Simulation summary

Si3≡Si• dangling bond near the Si2N2O/Si(001) interface, 1.0 Å into the Si from interface 2, total charge 0, reaction: Si• + H2 → Si-H + H by RPBE (remark: one path at one site in one model; the released atom ends up bonded, not free; an end point may not be fully relaxed; the same calculation in HSE06 missed its lab check) -> formation energy of the initial state from the neutral dangling bond and gas-phase H2 0.93 eV, transition-state energy, ETS, with the bare neutral dangling bond and H2 in the gas phase as the energy zero 1.74 eV, reaction energy from isolated reactants to isolated products 1.51 eV
near-interface C dangling bond with three Si neighbours in SiO2 on the polar 4H-SiC surfaces, 0.8 Å into the 4H-SiC from interface 2, the C face, (000-1), of 4H-SiC against SiO2, total charge 0, reaction: C• + H2 → C-H + H by RPBE (remark: one path at one site in one model; the H2 is bound to the site; the released atom ends up bonded, not free; the start is hardly a minimum; the same calculation in HSE06 missed its lab check) -> formation energy of the initial state from the neutral dangling bond and gas-phase H2 1.52 eV
three-coordinated Si dangling-bond site (all three neighbours O) near the interface of SiO2 on a Si(001) substrate, interface model 4, 3.3 Å into the amorphous SiO2 from interface 1, total charge 0, reaction: Si• + H2 → Si-H + H by r²SCAN (remark: one path at one site in one model; the same calculation in HSE06 missed its lab check) -> formation energy of the initial state from the neutral dangling bond and gas-phase H2 0.08 eV, transition-state energy, ETS, with the bare neutral dangling bond and H2 in the gas phase as the energy zero 0.58 eV, reaction energy from isolated reactants to isolated products 0.43 eV
Si dangling bond (two Si and one O back bonds) near the interface of Hf0.5Zr0.5O2 on Si(001) with a SiO2 interlayer, 0.5 Å into the Si from interface 4, the lower (001) face of Si against SiO2, total charge 0, reaction: Si• + H2 → Si-H + H by r2SCAN+rVV10 (remark: one path at one site in one model; the released atom ends up bonded, not free; the same calculation in HSE06 missed its lab check) -> formation energy of the initial state from the neutral dangling bond and gas-phase H2 -0.27 eV, transition-state energy, ETS, with the bare neutral dangling bond and H2 in the gas phase as the energy zero 0.80 eV, energy of the reaction-path end point relative to the neutral dangling bond and H2 at infinite separation -0.61 eV, reaction energy from isolated reactants to isolated products 0.99 eV
threefold-coordinated N with a dangling bond (bonded to two Ga and one Al) near Si3N4/Al0.25Ga0.75N interfaces on polar Al0.25Ga0.75N faces, 1.0 Å into the Al0.25Ga0.75N from interface 2, the N face, (000-1), of Al0.25Ga0.75N against Si3N4, total charge 0, reaction: N• + H2 → N-H + H by LC-ωPBE (remark: one path at one site in one model; the dangling bond's spin starts on another atom; the bonds that change differ from those named; the released atom ends up bonded, not free; an end point may not be fully relaxed; the path dips below its start; not checked against measurements) -> formation energy of the initial state from the neutral dangling bond and gas-phase H2 0.63 eV
a Si dangling bond (backed by three Si) near the interface of Al2O3 on Si(001), 0.9 Å into the Si from interface 1, the upper (001) face of Si against Al2O3, total charge 0, reaction: Si• + H2 → Si-H + H by r2SCAN+rVV10 (remark: one path at one site in one model; the bonds that change differ from those named; the released atom ends up bonded, not free; the same calculation in HSE06 missed its lab check) -> formation energy of the initial state from the neutral dangling bond and gas-phase H2 0.22 eV, transition-state energy, ETS, with the bare neutral dangling bond and H2 in the gas phase as the energy zero 1.17 eV, energy of the reaction-path end point relative to the neutral dangling bond and H2 at infinite separation -0.36 eV, reaction energy from isolated reactants to isolated products 1.48 eV
Si₂Ge≡Ge• centre near the SiO2/relaxed Si0.75Ge0.25(001) interface, 0.9 Å into the Si0.75Ge0.25 from interface 1, total charge 0, reaction: Ge• + H2 → Ge-H + H by r²SCAN (remark: one path at one site in one model; the released atom ends up bonded, not free; an end point may not be fully relaxed; the same calculation in HSE06 missed its lab check) -> formation energy of the initial state from the neutral dangling bond and gas-phase H2 0.00 eV, transition-state energy, ETS, with the bare neutral dangling bond and H2 in the gas phase as the energy zero 1.27 eV, energy of the reaction-path end point relative to the neutral dangling bond and H2 at infinite separation 0.75 eV, reaction energy from isolated reactants to isolated products 1.36 eV
an N dangling bond (backed by three Ga) near the interface of SiO2 on the polar faces of Al0.25Ga0.75N, 0.9 Å into the Al0.25Ga0.75N from interface 2, the N face, (000-1), of Al0.25Ga0.75N against SiO2, total charge 0, reaction: N• + H2 → N-H + H by r2SCAN+rVV10 (remark: one path at one site in one model; not checked against measurements) -> formation energy of the initial state from the neutral dangling bond and gas-phase H2 -0.13 eV, energy of the reaction-path end point relative to the neutral dangling bond and H2 at infinite separation -0.47 eV, reaction energy from isolated reactants to isolated products -0.28 eV